bare TiN(100), MoO2Br2 adsorbed on a full inhibitor layer of aniline (bound by aniline → C6H6N* + ½ H2; 4.5 per nm²), 1.78 nm² cell, gas at 10 Pa by transition-state theory on optB88-vdW//r²SCAN+rVV10 (remark: not checked against measurements; it binds more strongly between the inhibitors; its electronic state is in doubt; with estimated vibrations) -> log10 of the fractional coverage of physisorbed or chemisorbed intact molecules in equilibrium with the gas at 400 °C, not counting reactions -10.2
gas-phase dissociative electron attachment e⁻ + Hf(NMe2)2(OH) → Hf(NMe2)2 + OH⁻ by PBE0-D3(BJ)//ωB97X-D3(BJ) (remark: not checked against measurements) -> thermochemical threshold E_th(0 K) 3.86 eV